DFT results

Calculations on the S-doped Ru (11-23) GB (model 2, interstitial site 1) with PET-MAD (a learned potential, grain ang: 18, relaxed ang: 13) yield a segregation energy normalized by the number of defects of -2.26 eV and an excess volume of 0.569 Å.
Calculations on a Σ27(115) grain boundary in Cu with S in hole 1 and S for its roomy atom, in a 2-fold cell with DFT (r2SCAN) yield a segregation energy normalized by the number of defects of -0.908 eV, a grain boundary energy of -0.0716 J m-2, an excess volume of 1.36 Å and a RA of 1.168 fΩ m².
Calculations on a Σ11(332) grain boundary in Cu with a vacancy at the tight site with PET-MAD (a learned potential) yield a segregation energy normalized by the number of defects of -1.19 eV, a grain boundary energy of 0.768 J m-2 and an excess volume of 0.221 Å.